Crystal & System & Functional & Remark & Electric quadrupole coupling constant C_Q of the ²H nucleus [MHz] & η (EFG) \\
\hline
a-InGaZnO4 & H atom (neighbours Ga at 1.58 Å (which has 3 O), In at 2.43 Å (4 O); nearest O at 2.61 and 2.83 Å) at an O vacancy holding one H (charge +1; as H on metal; the missing O was bonded to 1 In, 1 Ga and 1 Zn; nearest metals Ga at 1.8 Å, Zn at 2.1 Å, In at 2.4 Å, Zn at 3.0 Å and Ga at 3.5 Å) & LAK on r2SCAN geometries & such values missed their lab check, which had only other elements; a learned potential made the glass; includes a lasting rearrangement of the glass & 0.072 & 0.10 \\